DFT results

L12 TaCo3 (Pm-3m), double counting: fixed, kelvin: 600
functional: r2SCAN+DMFT at 600 K with a fixed double counting, paramagnetic
PM-state E_gap (DMFT): 0.0 eV
mass renormalisation factor within DMFT: 1.40

Sr2NiNbO6 (I4/m, No. 87), double counting: following, kelvin: 600
functional: r2SCAN+DMFT at 600 K, paramagnetic
PM-state E_gap (DMFT): 0.0 eV
maximum persistent local magnetic moment along one axis in the paramagnetic state (DMFT): 0.91 μ_B
largest instantaneous local magnetic moment along one axis from DMFT: 1.32 μ_B